{"compound": "gaseous Hf(CF3)(NMe2)3", "system": "name: tris(dimethylamido)(trifluoromethyl)hafnium", "method": "ωB97M-V//ωB97X-D3(BJ)", "N 2p character of the vertically ionized orbital [%]": 68, "H 1s character of the vertically ionized orbital [%]": 18, "Hf 5d character of the vertically ionized orbital [%]": 8, "root-mean-square radius of the orbital emptied on vertical ionisation [Å]": 1.6}
{"compound": "gas-phase ligand exchange Sc(acac)3 + BH3 → ScH(acac)2 + BH2OC(CH3)(CHC(CH3)(O))", "system": "acac: acetylacetonate", "method": "ωB97X-D3(BJ)", "length of the first reactant's scandium–oxygen bond undergoing reaction [Å]": 2.09, "Mayer bond index for the Sc-O bond that reacts in the first reactant": 0.92, "Hirshfeld charge of Sc in the first reactant [e]": 0.54, "reacting B-H bond distance in reactant 2 [Å]": 1.20, "Mayer bond index for the B-H bond that reacts in the second reactant": 0.98, "Hirshfeld charge on B in the second reactant [e]": 0.18}